Compound	Symmetry	Case	Method	Remark	Result
β-Si3N4	-	substitutional Zn impurity at the Si site (Zn_{Si}), total spin moment of 2 μB in the 0 charge state and 1 μB in the -1 charge state	HISS	such values missed their lab check	vertical photoluminescence energy for electron capture at charge 0 4.58 eV; vertical photoionisation energy for electron release from charge state -1 6.34 eV; E_em for hole capture at q = -1 (vertical, if radiative) 0.29 eV; vertical photoionization energy for hole emission from charge state 0 2.04 eV
monoclinic ZrO2	P2_1/c	substitutional Cr impurity at the Zr site (Cr_{Zr}), total spin moment of 0 μB in the +2 charge state and 1 μB in the +1 charge state	HSE06	the same atoms are lower as another defect; the spin is unsure; a lower electronic state was found; such energies were too low in their lab check	vertical photoluminescence energy for electron capture at charge +2 3.57 eV
α-Al2O3	-	substitutional Fe impurity at the Al site (Fe_{Al}), total spin moment of 4 μB in the +1 charge state and 5 μB in the 0 charge state, with a metastable structure in the +1 charge state	DD-r2SCAN	such values missed their lab check	vertical photoluminescence energy for electron capture at charge +1 7.43 eV; vertical photoionisation energy for electron release from charge state 0 9.84 eV; E_em for hole capture at q = 0 (vertical, if radiative) 0.31 eV; vertical photoionization energy for hole emission from charge state +1 2.72 eV
4H-SiC	P6_3mc	substitutional Re impurity at the Si site (Re_{Si}), at the k site of Si, total magnetic moment 1 μ_B for q = +2 and 2 μ_B for q = +1	DD-r2SCAN	such values missed their lab check	vertical photoluminescence energy for electron capture at charge +2 2.91 eV; vertical photoionization energy for hole emission from charge state +2 0.59 eV
baddeleyite-type HfO2	-	interstitial Co (Co_{i}), total spin moment of 1 μB in the 0 charge state and 0 μB in the -1 charge state	r²SCAN	the host also self-traps holes; such energies were too low in their lab check	E_em for hole capture at q = -1 (vertical, if radiative) 3.06 eV
diamond cubic Si	-	lattice vacancy neighboring interstitial O (V_{Si}–O_{i}), total spin moment of 1 μB in the +1 charge state and 0 μB in the 0 charge state	HSE06	a lower electronic state was found; such energies were too low in their lab check	vertical photoluminescence energy for electron capture at charge +1 0.70 eV; vertical photoionization energy for hole emission from charge state +1 0.44 eV
β-Ga2O3	C2/m	Ga monovacancy (V_{Ga}), gallium site having 4 oxygen neighbours, mean distance 1.84 Å, excess of spin-up over spin-down worth 3 μB at charge +2 and 2 μB at charge +1	DD-r2SCAN	the same atoms are lower as another defect; the spin is unsure; such values missed their lab check	vertical photoluminescence energy for electron capture at charge +2 2.85 eV
hexagonal La2O3	-	substitutional Mn impurity at the La site (Mn_{La}), total spin moment of 3 μB in the +1 charge state and 4 μB in the 0 charge state, with a metastable structure in the 0 charge state	HISS	one charge is never the lowest (negative U); such values missed their lab check	vertical photoluminescence energy for electron capture at charge +1 2.29 eV; vertical photoionisation energy for electron release from charge state 0 5.62 eV
hexagonal GaN	-	N antisite on the Ga site (N_{Ga}), total spin moment of 0 μB in the +2 charge state and 1 μB in the +1 charge state, with a metastable structure in the +1 charge state	HSE06	such energies were too low in their lab check	vertical photoluminescence energy for electron capture at charge +2 1.28 eV; vertical photoionisation energy for electron release from charge state +1 2.99 eV; E_em for hole capture at q = +1 (vertical, if radiative) 0.22 eV; vertical photoionization energy for hole emission from charge state +2 1.94 eV
2H-MoS2	P6_3/mmc	Mo monovacancy (V_{Mo}), total spin moment of 0 μB in the 0 charge state and 1 μB in the -1 charge state	r²SCAN	the spin is unsure; may be a broken-symmetry spin state; such energies were too low in their lab check	vertical photoluminescence energy for electron capture at charge 0 0.97 eV
diamond-cubic Ge	Fd-3m	Rh at a substitutional site (Rh_{Ge}), total spin moment of 0 μB in the +1 charge state and 1 μB in the 0 charge state	HSE06	such energies were too low in their lab check	vertical photoluminescence energy for electron capture at charge +1 0.44 eV; vertical photoionisation energy for electron release from charge state 0 0.65 eV; E_em for hole capture at q = 0 (vertical, if radiative) 0.14 eV; vertical photoionization energy for hole emission from charge state +1 0.35 eV
zinc-blende SiGe	F-43m	Rh on Si's site, an ordered alloy, net spin 1 μB at charge 0 and 0 μB at charge -1	DD-r2SCAN	the same atoms are lower as another defect; such values missed their lab check	vertical photoluminescence energy for electron capture at charge 0 0.12 eV; vertical photoionisation energy for electron release from charge state -1 0.48 eV; E_em for hole capture at q = -1 (vertical, if radiative) 0.62 eV; vertical photoionization energy for hole emission from charge state 0 0.98 eV